Calculated properties

- surface-bound CH3CCHC(CH3)O on aluminum-terminated NiAl(100): rev-vdW-DF2 (remark: this method missed its lab check) formation energy w.r.t. CH4(g) + H2O(g) + H2(g) 2.57 eV
- CH adsorbed on Ru/Si-terminated CsCl-type RuSi(110) precovered with 14.4 Si per nm², 0.97 nm² cell: optB88-vdW//rev-vdW-DF2 (remark: the same calculation in rev-vdW-DF2 missed its lab check on clean surfaces; the surface itself rearranges; an adsorbed state may be short-lived) ΔE_form (ref. CH4(g) and H2(g)) 0.32 eV, ΔΔE_ads vs. clean surface (positive = weaker binding) -1.24 eV
- SiH3 adsorbed on Ni-terminated δ-Ni2Si(100) (axes b < a < c) precovered with 13.4 Si per nm², 1.05 nm² cell: RPBE//rev-vdW-DF2 (remark: the same calculation in rev-vdW-DF2 missed its lab check on clean surfaces; the surface itself rearranges) ΔE_form (ref. SiH4(g) and H2(g)) -0.57 eV, ΔΔE_ads vs. clean surface (positive = weaker binding) 0.73 eV
- Zr(cyclo[CCHCHCHCH])Cl3 adsorbed on Al-terminated D023-ZrAl3(110): r²SCAN+rVV10//rev-vdW-DF2 (remark: the same calculation in rev-vdW-DF2 missed its lab check) formation energy referenced to solid Zr and gas-phase CH4, HCl and H2 -0.94 eV
- HCOO* on CO-precovered Ir(111), 3.9 CO nm⁻², 1.03 nm² cell: RPBE//rev-vdW-DF2 (remark: the same calculation in rev-vdW-DF2 missed its lab check on clean surfaces) formation energy w.r.t. H2O(g) + CH4(g) + H2(g) 2.32 eV, ΔΔE_ads vs. clean surface (positive = weaker binding) 0.29 eV
- interstitial H near the interface of Si3N4 on Si(111), 0.8 Å into the amorphous Si3N4 from interface 2, bonded to 1 N at charge +1, bonded to 1 Si at charge -1, Fermi level at the VBM of Si, against H2 molecules: DFT-HSE06 (remark: one site in one model; the H stays a proton, with its electrons on the stack's own atoms; not checked against measurements) E_form(q = 0) 0.45 eV
- Al(CH3CH(CH2)CH3) adsorbed on Al/Ru-terminated RuAl(110): rev-vdW-DF2 (remark: this method missed its lab check) energy of formation from Al(s), CH4(g) and H2(g) 0.84 eV
- SiBrN(CH3)2 adsorbed on the Si-terminated HfSi(210) surface (b < c < a): RPBE//rev-vdW-DF2 (remark: the same calculation in rev-vdW-DF2 missed its lab check) formation energy with gas-phase CH4, NH3, SiH4, HBr and H2 molecules as reference 0.89 eV